Formula & Space group & Case & Theory & Remark & Formation enthalpy [eV per atom] \\
\hline
Zr$_3$RuZn$_2$ intermetallic & P$\bar{3}$m1 & - & vdW-DF-cx & doubtful: it includes the strain energy of another functional's geometry & -0.4 \\
SrPbZn2O2S2 & P3m1, No. 156 & two-dimensional crystal, layer count 1 & LDA & - & -1.4 \\
Pd$_2$CuIn$_4$ intermetallic & R$\bar{3}$m & - & SevenNet-l3i5 (machine-learned potential) & - & -0.3 \\
HfIrCuAl intermetallic & F$\bar{4}$3m & - & HSE & doubtful: it includes the strain energy of another functional's geometry & -0.8 \\
molybdenum tungsten iron sulfide (Mo$_5$WFe$_2$S$_8$) & P1 & - & MACE-MPA-0 (machine-learned potential) & - & -0.5 \\
Sc$_4$GeN$_3$ & P6$_3$/mmc & - & HSE & - & -1.8 \\
zirconium titanium vanadium nitride (ZrTi$_2$V$_2$N$_5$) & I4/mmm & - & OFR2 & doubtful: it includes the strain energy of another functional's geometry & -1.6 \\
hafnium nitride (Hf$_3$N$_2$) & R$\bar{3}$c & - & r²SCAN & - & -1.6 \\
ZrPt$_6$Ag intermetallic & P4/mmm & - & PET-OMat-S (machine-learned potential) & - & -0.6 \\
Cs$_2$ZnSnTe$_3$Se & Cm & - & PET-OMat-S (machine-learned potential) & - & -0.7 \\
TiPtCu$_4$ intermetallic & F$\bar{4}$3m & - & r²SCAN & - & -0.3 \\
lead cadmium tin telluride (Pb$_2$CdSnTe$_4$) & P2/m & - & LDA & - & -0.3 \\